{"compound": "Hf2VN3", "space_group": "P-3m1", "method": "GGA-PBEsol", "remark": "doubtful", "elastic constant C33 [GPa]": 461.9, "elastic constant C44 [GPa]": 212.6, "Poisson's ratio (Hill average)": 0.253, "longitudinal speed of sound in a polycrystal [km/s]": 6.559, "transverse speed of sound in a polycrystal [km/s]": 3.770, "elastic Debye temperature [K]": 570.0}